Calculated properties

Q: What does HSE06 give for Te substituting for P in Hg2GeSiP4 (I-4) (1 in 20)?
A: The computed E_LUMO − E_HOMO is 0.000 eV.